{"formula": "BaZr₀.₅Ti₀.₅O₃/Ba₀.₅Pb₀.₅HfO₃ heterojunction, (001) orientation, at the in-plane lattice constant of PrScO₃", "xc": "a dielectric-dependent hybrid + spin-orbit coupling", "remark": "this method failed a lab check: barrier for electrons", "CBO (second layer − the first layer) [eV]": 0.436}
{"formula": "PbSn₀.₅Ti₀.₅O₃/La₀.₅Bi₀.₅ScO₃ heterojunction, (001) orientation, at the in-plane lattice constant of KSbO₃", "xc": "a dielectric-dependent hybrid + spin-orbit coupling", "remark": "this method failed a lab check: barrier for electrons", "CBO (second layer − the first layer) [eV]": 0.636}
{"formula": "AlAs₀.₈₇₅Sb₀.₁₂₅/In₀.₁₈₇₅Ga₀.₈₁₂₅As₀.₆₂₅Sb₀.₃₇₅ heterojunction, (001) orientation, at the in-plane lattice constant of InP", "xc": "HSE06 + spin-orbit coupling", "CBO (second layer − the first layer) [eV]": -0.352, "VBO (first layer − the second layer) [eV]": -0.633, "calculated bandgap of the first layer [eV]": 1.537, "calculated bandgap of the second layer [eV]": 0.552}
{"formula": "In₀.₁₈₇₅Al₀.₆₈₇₅Ga₀.₁₂₅N/Al₀.₁₈₇₅Ga₀.₈₁₂₅N heterojunction, (0001) orientation, at the in-plane lattice constant of GaN", "xc": "HSE06 + spin-orbit coupling", "CBO (second layer − the first layer) [eV]": -0.022, "calculated bandgap of the first layer [eV]": 3.781, "calculated bandgap of the second layer [eV]": 3.572}
{"formula": "Al₀.₈₇₅Ga₀.₁₂₅Sb/GaSb heterojunction, (110) orientation, at the in-plane lattice constant of GaSb", "xc": "HSE06 + spin-orbit coupling", "CBO (second layer − the first layer) [eV]": -0.418, "VBO (first layer − the second layer) [eV]": -0.365, "calculated bandgap of the first layer [eV]": 1.376, "calculated bandgap of the second layer [eV]": 0.593}
{"formula": "Ge/ZnSe₀.₆₈₇₅Te₀.₃₁₂₅ heterojunction, (110) orientation, at the in-plane lattice constant of GaAs", "xc": "HSE06 + spin-orbit coupling", "remark": "this method failed a lab check: barrier for electrons", "CBO (second layer − the first layer) [eV]": 0.241}
{"formula": "In0.75Ga0.25As0.375P0.625/In0.625Ga0.375As0.5P0.5 on GaAs(001)", "xc": "HSE06 + spin-orbit coupling", "CBO (second layer − the first layer) [eV]": 0.034, "VBO (first layer − the second layer) [eV]": -0.019, "calculated bandgap of the first layer [eV]": 1.136, "calculated bandgap of the second layer [eV]": 1.150}
{"formula": "AgTa₀.₅Nb₀.₅O₃/LaAl₀.₇₅Y₀.₂₅O₃ heterojunction, (001) orientation, at the in-plane lattice constant of LaAl₀.₇₅Y₀.₂₅O₃", "xc": "a dielectric-dependent hybrid + spin-orbit coupling", "remark": "this method failed a lab check: barrier for electrons", "CBO (second layer − the first layer) [eV]": 2.972}
{"formula": "GaSb/Al0.8125Ga0.1875Sb on Al0.8125Ga0.1875Sb(001)", "xc": "HSE06 + spin-orbit coupling", "CBO (second layer − the first layer) [eV]": 0.527, "VBO (first layer − the second layer) [eV]": 0.419, "calculated bandgap of the first layer [eV]": 0.496, "calculated bandgap of the second layer [eV]": 1.442}
{"formula": "Al₀.₀₆₂₅Ga₀.₉₃₇₅As₀.₁₈₇₅Sb₀.₈₁₂₅/Al₀.₃₇₅Ga₀.₆₂₅As₀.₈₇₅Sb₀.₁₂₅ heterojunction, (001) orientation, at the in-plane lattice constant of InP", "xc": "HSE06 + spin-orbit coupling", "CBO (second layer − the first layer) [eV]": -0.162, "VBO (first layer − the second layer) [eV]": 0.592, "calculated bandgap of the first layer [eV]": 0.694, "calculated bandgap of the second layer [eV]": 1.123}
{"formula": "In₀.₈₁₂₅Ga₀.₁₈₇₅As₀.₅₆₂₅P₀.₄₃₇₅/In₀.₃₇₅Al₀.₁₂₅Ga₀.₅As heterojunction, (001) orientation, at the in-plane lattice constant of In₀.₆₈₇₅Al₀.₃₁₂₅As", "xc": "HSE06 + spin-orbit coupling", "CBO (second layer − the first layer) [eV]": 0.064, "VBO (first layer − the second layer) [eV]": -0.180, "calculated bandgap of the first layer [eV]": 0.806, "calculated bandgap of the second layer [eV]": 0.689}
{"formula": "GaSb/Al₀.₅Ga₀.₅Sb heterojunction, (001) orientation, at the in-plane lattice constant of Al₀.₅Ga₀.₅Sb", "xc": "HSE06 + spin-orbit coupling", "CBO (second layer − the first layer) [eV]": 0.399, "VBO (first layer − the second layer) [eV]": 0.258, "calculated bandgap of the first layer [eV]": 0.533, "calculated bandgap of the second layer [eV]": 1.190}